Simulation summary

According to DFT (r2SCAN), an isolated Al impurity in trigonal Ti₃O [P3̄1c] (remark: it replaces Ti) has an enthalpy of dissolution per solute atom at saturation of 1.39 eV and a solute relaxation volume of -0.8 Å³ per solute atom. According to DFT (r2SCAN), a dilute Fe solute in delta-AuSn [P63/mmc] (remark: it replaces Au) has an enthalpy of dissolution per solute atom at saturation of 0.57 eV, a solute relaxation volume of -9.3 Å³ per solute atom and an impurity moment μ_imp of 2.8 Bohr magnetons. According to DFT (r2SCAN), a dilute Mn solute in Hf2TiN2 [C2/m] (remark: it replaces Ti) has an enthalpy of dissolution per solute atom at saturation of 0.95 eV, a solute relaxation volume of -2.4 Å³ per solute atom and an impurity moment μ_imp of 2.8 Bohr magnetons. At the DFT (r2SCAN) level, a dilute Ta solute in epsilon-Cu3Sn [Pmmn] (remark: it replaces Sn) shows an enthalpy of dissolution per solute atom at saturation of 1.18 eV and a solute relaxation volume of -3.4 Å³ per solute atom. According to DFT (r2SCAN), an isolated Ru impurity in WC-type niobium nitride (remark: it replaces Nb) has an enthalpy of dissolution per solute atom at saturation of 2.19 eV and a solute relaxation volume of -0.9 Å³ per solute atom. According to DFT (r2SCAN), an isolated Mn impurity in cubic La₅Ru₃Al₂ [I2₁3] (remark: it replaces Al) has an enthalpy of dissolution per solute atom at saturation of 0.16 eV, a solute relaxation volume of 0.2 Å³ per solute atom and an impurity moment μ_imp of 4.1 Bohr magnetons. According to DFT (r2SCAN), an isolated P impurity in eta-AuSn₄ [Ccce] (remark: it replaces Sn) has an enthalpy of dissolution per solute atom at saturation of 0.69 eV and a solute relaxation volume of -2.8 Å³ per solute atom. At the r²SCAN+rVV10 level, an isolated Cu impurity in beta-mercury sulfide (remark: it replaces Hg) shows an enthalpy of dissolution per solute atom at saturation of 0.47 eV and a solute relaxation volume of -21.9 Å³ per solute atom.